Q: What does r²SCAN + spin-orbit coupling give for Na2 Ni1 S2 (space group Cmc2_1)?
A: The magnitude of the valence-band spin splitting is 0.00 meV and the energy separation of the spin-split conduction bands is 1 meV.

Task: estimate the DFT (r2SCAN) result for Cr8 In1 Ta3 (space group P3m1).
Answer: partial DOS of Ta 5d states at EF per eV and Ta atom 0.30, partial DOS of Cr 3d states at EF per eV and Cr atom 0.64, partial DOS of In 5s states at EF per eV and In atom 0.018 and partial DOS of In 5p states at EF per eV and In atom 0.064

Q: What does r²SCAN shifted to the HSE06 gap give for NaGdGe2O6 (space group C2/c)?
A: The direct absorption edge (α = 1 μm⁻¹) is 5.57 eV, the calculated absorption onset energy minus bandgap is 0.21 eV, the direct absorption edge (α = 10 μm⁻¹) is 6.50 eV, the direct absorption coefficient at 589 nm is 0.00 per μm and the ideal solar cell efficiency η (thickness L = 0.5 μm, direct absorption) is 0.0 %.

Q: What does r²SCAN+U shifted to the HSE06 gap give for Al1 Co1 Mn1 O4 (space group P4_122)?
A: The direct absorption edge (α = 1 μm⁻¹) is 3.39 eV, the calculated absorption onset energy minus bandgap is 0.20 eV, the direct absorption edge (α = 10 μm⁻¹) is 3.53 eV, the direct absorption coefficient at 589 nm is 0.00 per μm and the ideal solar cell efficiency η (thickness L = 0.5 μm, direct absorption) is 1.8 %.

Q: What does r²SCAN+rVV10 give for N2 S4 (space group P4_2nm)?
A: The valence-band hole effective mass within the ab plane is 15 mₑ and the hole effective mass along c is 7.7 mₑ.

Task: estimate the DFT (r2SCAN) result for Ca1 S4 Sc2 Y1 (space group P2/m) (remark: metallic, and in good metals electrons carry most of the heat).
Answer: bulk-to-shear modulus ratio 1.61, speed of sound (longitudinal) 6.77 km/s, vt 3.95 km/s, vm 4.38 km/s, TD 483 K and minimum phonon thermal conductivity 1.1 W/m-K

Task: estimate the DFT (r2SCAN) result for Ba4 La1 O12 Ta3 (space group Im-3m).
Answer: C_abs/V of a small sphere in water (400–700 nm) 3.4 μm²/μm³ and C_abs/V of a small sphere in water (700–1350 nm) 28 μm²/μm³

Q: What does DFT (r2SCAN) give for Ac2RhSi3 (space group Fmmm)?
A: The electronic density of states N(EF) with SO coupling is 0.27 per eV per atom.